Computed values

Calculations on KRhO2 (space group P6_3/mmc, no. 194) with r²SCAN yield an electric field gradient Vzz at K of -5.42 ×10²¹ V/m², an EFG asymmetry (K) of 0.00, an unsigned quadrupole coupling constant (QCC) of K of 7.91 MHz, a highest-frequency K NQR line of 3.95 MHz, an electric field gradient Vzz at Rh of -1.65 ×10²¹ V/m² and an EFG asymmetry (Rh) of 0.00.
Calculations on SrIrZn2Ga (space group P4/mmm, no. 123) with r²SCAN yield an unscreened Drude ħω_p of 2.86 eV, a minimum unscreened ħω_p over polarizations of 2.79 eV, a lowest plasmon energy ħω_pl of 0.82 eV, a width of the transparent region above the plasmon frequency of 0.08 eV, a fraction of incident sunlight absorbed by an opaque specimen of 63 % and a fraction of daylight transmitted by a 10-nm-thick film of 39 %.
Calculations on La2YSe3 (space group P-3m1, no. 164) with r2SCAN+rVV10 yield an absorptive part of the interband relative permittivity at 0.5 eV of 15, an absorptive part of the interband relative permittivity at 0.75 eV of 5.1, an absorptive part of the interband relative permittivity at 1 eV of 2.7, an absorptive part of the interband relative permittivity at 1.25 eV of 2.1, an absorptive part of the interband relative permittivity at 1.5 eV of 2.1 and an absorptive part of the interband relative permittivity at 2 eV of 2.5.
With r²SCAN, we obtain for LaNiCuGe2 (space group P4/nmm) a shear modulus of 60.5 GPa, an elastic modulus of 154 GPa, a Poisson ratio (ν) of 0.27, a density ρ of 7.70 g/cc, a bulk modulus of 112 GPa and a Ranganathan–Ostoja-Starzewski anisotropy index of 0.34.
Calculations on YCrF6 (space group C2/m, no. 12) with r2SCAN+U+rVV10 shifted to the HSE06 gap yield a RI at 589 nm (along b) of 1.51, an index of refraction at 589 nm for light polarized 32° from the c-axis of 1.56 and a RI at 589 nm (vibration direction 44° from a) of 1.59.
Calculations on Sr2Cu2ZrS5 (space group C2/m, no. 12) with r²SCAN yield a rate of change of the band gap with pressure of -37.4 meV/GPa, a computed V(dE_g/dV) of 2.32 eV, a computed derivative of the smallest direct gap with respect to ln V of 1.63 eV and a bulk modulus of 61.9 GPa.
Calculations on Sr2Au3InGa4 (space group P-4m2) with r²SCAN yield a DOS at EF of 0.39 per eV per atom.
Calculations on YbCu4Ga8 (space group I4/mmm, no. 139) with r²SCAN yield an electric field gradient Vzz at Cu of -1.89 ×10²¹ V/m², an EFG asymmetry (Cu) of 0.36, an unsigned quadrupole coupling constant (QCC) of Cu of 10.1 MHz and a highest-frequency Cu NQR line of 5.15 MHz.
Calculations on LiLuW2O8 (space group P2/c, no. 13) with r²SCAN yield an unsigned quadrupole coupling constant (QCC) of Lu of 1060 MHz, a highest-frequency Lu NQR line of 215 MHz, an electric field gradient Vzz at W of 23.4 ×10²¹ V/m² and an EFG asymmetry (W) of 0.84.
With r²SCAN, we obtain for Ag3Zn2Al2 (space group P-1, no. 2) a maximum ρλ over the transport axes of 13.6 ×10⁻¹⁶ Ω m².
With r²SCAN, we obtain for Y2AuZn5 (space group Cmcm, no. 63) an absorptive part of the interband relative permittivity at 3 eV of 7.5 and an absorptive part of the interband relative permittivity at 5 eV of 7.3.
With r2SCAN+rVV10, we obtain for alpha-ZrNI (space group Pmmn) an average Bader charge of Zr of 2.31 e, an average Bader charge of N of -1.71 e and an average Bader charge of I of -0.60 e.
With r²SCAN, we obtain for PrNi5 (space group P6/mmm) an unscreened Drude ħω_p of 4.19 eV, a minimum unscreened ħω_p over polarizations of 3.92 eV, a lowest plasmon energy ħω_pl of 11.91 eV, a localised surface plasmon Q factor (−ε1/ε2) for 633 nm light of 0.30, a fraction of incident sunlight absorbed by an opaque specimen of 35 % and a fraction of daylight transmitted by a 10-nm-thick film of 20 %.
Calculations on LiBaCuF6 (space group P312, no. 149) with r²SCAN yield an ab-plane hole mass of 12 m_0 and an effective hole mass along the crystallographic c axis of 12 m_0.
Calculations on Sc2Pt2Al (space group C2/c, no. 15) with r²SCAN yield a nearest-neighbour Pt–Al distance of 2.51 angstrom and a nearest-neighbour Sc–Pt distance of 2.75 angstrom.
Calculations on C10H14F6N2O4V2 (space group P-1) with r2SCAN+rVV10 yield an average Bader charge of N of -1.37 e, an average Bader charge of H of 0.36 e, an average Bader charge of V of 2.21 e, an average Bader charge of C of 0.21 e, an average Bader charge of O of -1.08 e and an average Bader charge of F of -0.76 e.
With r2SCAN+rVV10, we obtain for Rb4CePa3S12 (space group Im-3m, no. 229) a density of states at the Fermi energy including spin-orbit interaction of 0.34 per eV per atom.
With r²SCAN, we obtain for ZnSn(BO3)2 (space group R-3, no. 148) an electron density-of-states effective mass of 0.56 m_0, an effective DOS Nc (T = 300 K) of 1.1e+19 per cm³, a CB1–CB2 separation of 3.16 eV, a mh* of 1.8 m_0, a DOS effective mass m*_DOS (holes) of 6.6 m_0 and an effective density of states for holes at T = 300 K of 4.2e+20 per cm³.
With r2SCAN with spin–orbit coupling, we obtain for NaAgCl2 (space group R-3m) a SOC-induced valence-band spin splitting of 0.00 meV, a valence-band spin-splitting constant of 0.00 eV Å, a spin splitting ΔCB of 0.00 meV and a spin-splitting coefficient α for conduction electrons of 0.00 eV Å.
With r2SCAN with spin–orbit coupling, we obtain for C14H14Cl2Sn (space group C2/c) a r²SCAN bandgap including SOC of 3.10 eV.
With r2SCAN+rVV10, we obtain for RbAg2Sc3Te6 (space group C2/m, no. 12) an average Bader charge of Rb of 0.84 e, an average Bader charge of Ag of 0.07 e, an average Bader charge of Sc of 1.69 e and an average Bader charge of Te of -1.01 e.
Calculations on Mg5NiZn4 (space group P4/mmm, no. 123) with r²SCAN yield a ΔEf of -0.08 eV per atom.
With r²SCAN, we obtain for ThNp3S4 (space group Cmmm) a density of states at the Fermi energy including spin-orbit interaction of 0.48 per eV per atom.
With r²SCAN, we obtain for GdYB8 (space group Cmmm, no. 65) a per-atom electron population of the occupied B(2p) states of 2.4 and a barycentre of the filled part of the B 2p band referenced to the Fermi energy of -5.27 eV.
With r²SCAN, we obtain for Cu5Au5In2 (space group C2/m, no. 12) an absorptive part of the interband relative permittivity at 0.5 eV of 111, an absorptive part of the interband relative permittivity at 0.75 eV of 51, an absorptive part of the interband relative permittivity at 1 eV of 27, an absorptive part of the interband relative permittivity at 1.25 eV of 14, an absorptive part of the interband relative permittivity at 1.5 eV of 8.4 and an absorptive part of the interband relative permittivity at 2 eV of 7.7.
Calculations on Rb(O2)3 (space group C2/c) with r²SCAN yield a per-atom electron population of the occupied Rb(4p) states of 6.0, an occupied Rb 4p band centre relative to the VBM of -11.06 eV, a per-atom electron population of the occupied O(2p) states of 3.9 and an occupied O 2p band centre relative to the VBM of -6.00 eV.
Calculations on YbTe (space group Fm-3m, no. 225) with r2SCAN+rVV10 yield a 5d-projected local density of states at the Fermi level per eV per ytterbium atom of 0.038, a 4f-projected local density of states at the Fermi level per eV per ytterbium atom of 0.81, a 5s-projected local density of states at the Fermi level per eV per tellurium atom of 0.00 and a 5p-projected local density of states at the Fermi level per eV per tellurium atom of 0.026.
With r2SCAN+rVV10, we obtain for CsTlNpTe3 (space group P2_1/m, no. 11) a net magnetization of 0.00 μB/atom.
Calculations on AgCr2O6 (space group P-1, no. 2) with r2SCAN+U yield an average Bader volume of Ag of 16.7 Å3, an average Bader volume of Cr of 7.7 Å3 and an average Bader volume of O of 16.3 Å3.
Calculations on LuTl3 (space group Pm-3m, no. 221) with r²SCAN yield an average Bader volume of Lu of 17.8 Å3 and an average Bader volume of Tl of 28.5 Å3.
With r²SCAN, we obtain for Y5Mg4Au (space group P4/mmm, no. 123) (remark: metallic, and in good metals electrons carry most of the heat) a Pugh's ductility index (B/G) of 1.89, a longitudinal sound velocity vL of 4.32 km/s, a S-wave velocity VS of 2.41 km/s, an average sound velocity of 2.68 km/s, a Debye temperature TD of 267 K and a minimum phonon thermal conductivity of 0.57 W/(m K).
Calculations on Y2CrAgC (space group P4/mmm) with r2SCAN with spin–orbit coupling yield a MAE density of -0.69 MJ/m³, a magnetocrystalline energy of -0.42 meV per magnetic atom and a spin magnetisation of 0.30 T.